Computed values

## Na2MgZrSe4 in P2/m
WC results
calculated band gap: 0.64 eV

## KClF2 in R-3m, (11-20) surface, 8.6 Å film
HSE06 results
surface energy: 0.15 J/m²

## YRuPdSi2 in I-4m2, Ga substituting for Si, 1 in 10
r2SCAN results
substitution energy: 0.59 eV

## Br$_{5}$Fr$_{4}$Rb in Immm, (010) slab, 10.9-Å-thick slab
r2SCAN results
calculated smallest direct gap: 4.554 eV

## FeMn2CoNi8 in P-31m
HSE06 results
volume: 11.9 Å³ per atom

## SiTi$_{5}$ in Cmmm
AM05 results
calculated band gap: 0.00 eV

## As$_{2}$CuIn$_{3}$Te$_{2}$ in P$\bar{4}$m2, Mn-on-Cu substitution ($\mathrm{Mn_{Cu}}$), 1 in every 4 substituted
PBEsol results
remark: doubtful
substitution energy: 0.59 eV

## ordered InP$_{0.375}$As$_{0.5}$Sb$_{0.125}$ in R3m, neutral Cu interstitial ($\mathrm{Cu_{i}}$), calculated in a cell of 48 atoms
HSE06 results
calculated gap between filled and empty levels: 0.000 eV

## Mo$_{4}$Si$_{3}$Ta in C2/c, neutral missing Si atom ($\mathrm{V_{Si}}$) (next to 8 Mo and 2 Si), calculated in a cell of 32 atoms
HSE06 results
density of states within about 0.4 eV of the Fermi level: 0.476 states/eV per atom

## HfPtSe$_{3}$Te in C2/m
r2SCAN+D3(BJ) results
formation energy: -0.84 eV per atom

## B$_{3}$NbSc in Cmcm
PET-MAD-S 1.6 (machine-learned potential) results
volume: 10.6 Å³ per atom

## Mg$_{2}$Se$_{2}$Sn$_{3}$Te$_{3}$ in Immm
PBEsol results
remark: doubtful: the gap is so narrow that the bands may be inverted
electron effective mass: 0.24 electron masses

## NbTe4 in P4/mcc, (100) surface, 19.5 Å film
HSE06 results
work function: 4.90 eV

## O$_{7}$P$_{2}$V in P1, neutral missing O atom ($\mathrm{Va_{O}}$) (site 2 of 4), 40-atom supercell, elemental reference states
PBEsol results
remark: doubtful: it relaxed to a cell whose proportions differ from the given one's by over 8%
formation energy: 3.93 eV

## BaS$_{3}$Sn in Pnma
HSE06 results
volume: 24.7 Å³ per atom

## V$_{2}$W in I4/mmm, Cr-on-vanadium substitution ($\mathrm{Cr_{V}}$), 1 in every 18 substituted
r2SCAN results
substitution energy: 0.26 eV